First-principles data

CsRu₂As₂ in I4/mmm, no. 139; r²SCAN; bulk modulus 43 GPa